Computed values

With r2SCAN, we obtain for Cu substituting for Ru at the Σ3 (112)[1-10] symmetric tilt grain boundary in RuAl with the CsCl structure (substituting on the most open Ru site, one solute atom per 0.87 nm²) (remark: not checked against measurements; the host has moments that may be an artifact) an E_seg vs. substitutional solute in bulk RuAl (E_seg < 0: segregation favored) of 0.05 eV.